First-principles data

| formula | system | theory | remark | result |
|---|---|---|---|---|
| an isolated pair of neutral Nb and Ta atoms | lowest electronic state found, relative to the separate atoms | scalar-relativistic Hartree-Fock | not checked against measurements; lacks spin-orbit coupling, which matters here | interaction energy (1.8 Å apart) 4.560 eV; interaction energy (2 Å apart) 1.924 eV |
| P + Co system (two neutral atoms in free space) | lowest electronic state found, relative to the separate atoms | scalar-relativistic Hartree-Fock | not checked against measurements | interaction energy (0.2 Å apart) 7741.9 eV; interaction energy (0.25 Å apart) 4907.9 eV; interaction energy (0.3 Å apart) 3203.3 eV; interaction energy (0.35 Å apart) 2176.5 eV; interaction energy (0.4 Å apart) 1519.8 eV; interaction energy (0.45 Å apart) 1090.0 eV |
| C + Ar system (two neutral atoms in free space) | lowest electronic state found, relative to the separate atoms | scalar-relativistic CCSD(T) | not checked against measurements | interaction energy (1.4 Å apart) 4.464 eV; interaction energy (1.5 Å apart) 3.070 eV; interaction energy (1.6 Å apart) 2.161 eV; interaction energy (1.8 Å apart) 1.099 eV; interaction energy (2 Å apart) 0.548 eV; interaction energy (2.2 Å apart) 0.253 eV |
| N + Mg system (two neutral atoms in free space) | lowest electronic state found, relative to the separate atoms | scalar-relativistic ωB97M-V | not checked against measurements | interaction energy (1.3 Å apart) 6.894 eV; interaction energy (1.4 Å apart) 4.082 eV; interaction energy (1.5 Å apart) 2.101 eV; interaction energy (1.6 Å apart) 0.911 eV; interaction energy (1.8 Å apart) -0.195 eV; interaction energy (2 Å apart) -0.616 eV |
| Rh + Re system (two neutral atoms in free space) | lowest electronic state found, relative to the separate atoms | scalar-relativistic LDA | not checked against measurements; lacks spin-orbit coupling, which matters here | interaction energy (1.8 Å apart) -2.556 eV; interaction energy (2 Å apart) -4.590 eV; interaction energy (2.2 Å apart) -4.785 eV |
| V + Au system (two neutral atoms in free space) | lowest electronic state found, relative to the separate atoms | scalar-relativistic PBE0 | not checked against measurements | interaction energy (2.2 Å apart) -1.882 eV |
| an isolated pair of neutral Tc and Rh atoms | lowest electronic state found, relative to the separate atoms | scalar-relativistic Hartree-Fock | not checked against measurements | interaction energy (0.7 Å apart) 937.3 eV; interaction energy (0.8 Å apart) 544.2 eV; interaction energy (0.9 Å apart) 318.1 eV; interaction energy (1 Å apart) 190.1 eV; interaction energy (1.1 Å apart) 116.0 eV; interaction energy (1.2 Å apart) 71.35 eV |
| Na + Nb system (two neutral atoms in free space) | lowest electronic state found, relative to the separate atoms | scalar-relativistic r²SCAN | not checked against measurements | interaction energy (0.5 Å apart) 924.0 eV; interaction energy (0.6 Å apart) 512.3 eV; interaction energy (0.7 Å apart) 297.1 eV; interaction energy (0.8 Å apart) 184.4 eV; interaction energy (0.9 Å apart) 121.6 eV; interaction energy (1 Å apart) 83.25 eV |
| Cr + Ga system (two neutral atoms in free space) | lowest electronic state found, relative to the separate atoms | scalar-relativistic CCSD(T) | not checked against measurements; less sure, as one determinant describes the pair poorly | interaction energy (1.2 Å apart) 39.97 eV |
| an isolated pair of neutral Li and Zn atoms | lowest electronic state found, relative to the separate atoms | scalar-relativistic MP2 | not checked against measurements | interaction energy (0.3 Å apart) 750.5 eV; interaction energy (0.35 Å apart) 513.3 eV; interaction energy (0.4 Å apart) 367.1 eV; interaction energy (0.45 Å apart) 271.8 eV; interaction energy (0.5 Å apart) 205.9 eV; interaction energy (0.6 Å apart) 121.3 eV |
| Al + K system (two neutral atoms in free space) | lowest electronic state found, relative to the separate atoms | scalar-relativistic ωB97M-V | not checked against measurements | interaction energy (2.6 Å apart) 0.188 eV; interaction energy (2.8 Å apart) -0.161 eV |
| an isolated pair of neutral Te and Ba atoms | lowest electronic state found, relative to the separate atoms | scalar-relativistic MP2 | not checked against measurements; less sure, as one determinant describes the pair poorly | interaction energy (0.9 Å apart) 520.3 eV |
| O + K system (two neutral atoms in free space) | lowest electronic state found, relative to the separate atoms | scalar-relativistic Hartree-Fock | not checked against measurements | interaction energy (0.1 Å apart) 11215.4 eV; interaction energy (0.125 Å apart) 7878.7 eV; interaction energy (0.15 Å apart) 5816.2 eV; interaction energy (0.2 Å apart) 3438.4 eV; interaction energy (0.25 Å apart) 2165.7 eV; interaction energy (0.3 Å apart) 1437.5 eV |
| an isolated pair of neutral V and Co atoms | lowest electronic state found, relative to the separate atoms | scalar-relativistic CCSD(T) | not checked against measurements | interaction energy (0.25 Å apart) 6925.0 eV; interaction energy (0.3 Å apart) 4432.8 eV; interaction energy (0.4 Å apart) 2117.0 eV; interaction energy (0.45 Å apart) 1536.6 eV; interaction energy (0.5 Å apart) 1078.1 eV; interaction energy (0.6 Å apart) 540.9 eV |
| P + Sc system (two neutral atoms in free space) | lowest electronic state found, relative to the separate atoms | scalar-relativistic PBE0 | not checked against measurements | interaction energy (0.45 Å apart) 962.1 eV; interaction energy (0.5 Å apart) 719.5 eV; interaction energy (0.6 Å apart) 434.8 eV; interaction energy (0.7 Å apart) 284.2 eV; interaction energy (0.8 Å apart) 187.7 eV; interaction energy (0.9 Å apart) 119.6 eV |
| V + Cd system (two neutral atoms in free space) | lowest electronic state found, relative to the separate atoms | scalar-relativistic MP2 | not checked against measurements | interaction energy (1.3 Å apart) 40.81 eV; interaction energy (1.4 Å apart) 27.85 eV; interaction energy (1.5 Å apart) 18.96 eV; interaction energy (1.6 Å apart) 12.96 eV; interaction energy (1.8 Å apart) 6.034 eV; interaction energy (2 Å apart) 2.581 eV |
| an isolated pair of neutral H and Y atoms | lowest electronic state found, relative to the separate atoms | scalar-relativistic Hartree-Fock | not checked against measurements | interaction energy (0.05 Å apart) 7494.0 eV; interaction energy (0.07 Å apart) 4696.3 eV; interaction energy (0.1 Å apart) 2757.9 eV; interaction energy (0.125 Å apart) 1921.1 eV; interaction energy (0.15 Å apart) 1397.1 eV; interaction energy (0.2 Å apart) 809.3 eV |
| K + Ag system (two neutral atoms in free space) | lowest electronic state found, relative to the separate atoms | scalar-relativistic Hartree-Fock | not checked against measurements | interaction energy (0.25 Å apart) 9350.4 eV; interaction energy (0.3 Å apart) 6250.9 eV; interaction energy (0.35 Å apart) 4243.8 eV; interaction energy (0.4 Å apart) 2967.0 eV; interaction energy (0.45 Å apart) 2146.6 eV; interaction energy (0.5 Å apart) 1592.9 eV |
| Al + Cl system (two neutral atoms in free space) | lowest electronic state found, relative to the separate atoms | scalar-relativistic LDA | not checked against measurements | interaction energy (0.4 Å apart) 1073.1 eV; interaction energy (0.45 Å apart) 792.1 eV; interaction energy (0.5 Å apart) 583.1 eV; interaction energy (0.6 Å apart) 332.9 eV; interaction energy (0.7 Å apart) 203.6 eV; interaction energy (0.8 Å apart) 131.9 eV |
| Mg + Re system (two neutral atoms in free space) | lowest electronic state found, relative to the separate atoms | scalar-relativistic PBE0 | not checked against measurements | interaction energy (0.25 Å apart) 8531.6 eV; interaction energy (0.3 Å apart) 5421.7 eV; interaction energy (0.35 Å apart) 3620.8 eV; interaction energy (0.4 Å apart) 2519.7 eV; interaction energy (0.45 Å apart) 1802.2 eV; interaction energy (0.5 Å apart) 1307.6 eV |
| an isolated pair of neutral Ti and Te atoms | lowest electronic state found, relative to the separate atoms | scalar-relativistic ωB97M-V | not checked against measurements | interaction energy (0.6 Å apart) 1062.0 eV; interaction energy (0.7 Å apart) 622.1 eV; interaction energy (0.8 Å apart) 390.6 eV; interaction energy (0.9 Å apart) 258.1 eV; interaction energy (1 Å apart) 174.2 eV; interaction energy (1.1 Å apart) 117.7 eV |
| Si + Y system (two neutral atoms in free space) | lowest electronic state found, relative to the separate atoms | scalar-relativistic PBE0 | not checked against measurements | interaction energy (1.1 Å apart) 74.47 eV; interaction energy (1.2 Å apart) 48.80 eV; interaction energy (1.3 Å apart) 31.50 eV; interaction energy (1.4 Å apart) 20.19 eV; interaction energy (1.5 Å apart) 12.80 eV; interaction energy (1.6 Å apart) 7.900 eV |
| Co + Ta system (two neutral atoms in free space) | lowest electronic state found, relative to the separate atoms | scalar-relativistic ωB97M-V | not checked against measurements; lacks spin-orbit coupling, which matters here | interaction energy (1 Å apart) 125.9 eV; interaction energy (1.1 Å apart) 73.58 eV; interaction energy (1.2 Å apart) 42.43 eV; interaction energy (1.3 Å apart) 23.71 eV; interaction energy (1.4 Å apart) 12.73 eV; interaction energy (1.5 Å apart) 6.423 eV |
| Ag + Sn system (two neutral atoms in free space) | lowest electronic state found, relative to the separate atoms | scalar-relativistic r²SCAN | not checked against measurements | interaction energy (1.4 Å apart) 45.75 eV; interaction energy (1.5 Å apart) 28.98 eV; interaction energy (1.6 Å apart) 18.17 eV; interaction energy (1.8 Å apart) 6.323 eV; interaction energy (2 Å apart) 1.233 eV; interaction energy (2.2 Å apart) -0.879 eV |
| Cd + Ta system (two neutral atoms in free space) | lowest electronic state found, relative to the separate atoms | scalar-relativistic r²SCAN | not checked against measurements | interaction energy (0.4 Å apart) 7840.8 eV; interaction energy (0.45 Å apart) 5407.8 eV; interaction energy (0.5 Å apart) 3821.6 eV; interaction energy (0.6 Å apart) 2062.4 eV; interaction energy (0.7 Å apart) 1179.6 eV; interaction energy (0.8 Å apart) 689.7 eV |
| B + Mo system (two neutral atoms in free space) | lowest electronic state found, relative to the separate atoms | scalar-relativistic CCSD(T) | not checked against measurements | interaction energy (0.125 Å apart) 9731.9 eV; interaction energy (0.15 Å apart) 7029.9 eV; interaction energy (0.2 Å apart) 4115.3 eV; interaction energy (0.25 Å apart) 2672.3 eV; interaction energy (0.3 Å apart) 1796.3 eV; interaction energy (0.35 Å apart) 1230.9 eV |
| S + Mn system (two neutral atoms in free space) | lowest electronic state found, relative to the separate atoms | scalar-relativistic CCSD(T) | not checked against measurements | interaction energy (1.1 Å apart) 39.65 eV; interaction energy (1.2 Å apart) 25.10 eV; interaction energy (1.3 Å apart) 15.51 eV; interaction energy (1.4 Å apart) 8.951 eV; interaction energy (1.5 Å apart) 4.497 eV; interaction energy (1.6 Å apart) 1.483 eV |
| C + Cd system (two neutral atoms in free space) | lowest electronic state found, relative to the separate atoms | scalar-relativistic PBE0 | not checked against measurements | interaction energy (0.45 Å apart) 821.5 eV; interaction energy (0.5 Å apart) 616.1 eV; interaction energy (0.6 Å apart) 346.2 eV; interaction energy (0.7 Å apart) 197.1 eV; interaction energy (0.8 Å apart) 116.3 eV; interaction energy (0.9 Å apart) 71.28 eV |
| B + Cl system (two neutral atoms in free space) | lowest electronic state found, relative to the separate atoms | scalar-relativistic LDA | not checked against measurements | interaction energy (0.07 Å apart) 10964.3 eV; interaction energy (0.1 Å apart) 6503.8 eV; interaction energy (0.125 Å apart) 4579.3 eV; interaction energy (0.15 Å apart) 3396.3 eV; interaction energy (0.2 Å apart) 2069.0 eV; interaction energy (0.25 Å apart) 1354.9 eV |
| Mg + Rh system (two neutral atoms in free space) | lowest electronic state found, relative to the separate atoms | scalar-relativistic LDA | not checked against measurements | interaction energy (1.8 Å apart) -0.089 eV; interaction energy (2 Å apart) -1.732 eV; interaction energy (2.2 Å apart) -2.253 eV |
| He + Ni system (two neutral atoms in free space) | lowest electronic state found, relative to the separate atoms | scalar-relativistic Hartree-Fock | not checked against measurements | interaction energy (0.6 Å apart) 69.65 eV; interaction energy (0.7 Å apart) 42.49 eV; interaction energy (0.8 Å apart) 26.68 eV; interaction energy (0.9 Å apart) 17.18 eV; interaction energy (1 Å apart) 11.19 eV; interaction energy (1.1 Å apart) 7.459 eV |
| Mg + Sr system (two neutral atoms in free space) | lowest electronic state found, relative to the separate atoms | scalar-relativistic r²SCAN | not checked against measurements | interaction energy (1.8 Å apart) 7.714 eV; interaction energy (2 Å apart) 4.822 eV; interaction energy (2.2 Å apart) 3.218 eV; interaction energy (2.4 Å apart) 2.127 eV; interaction energy (2.6 Å apart) 1.324 eV; interaction energy (2.8 Å apart) 0.843 eV |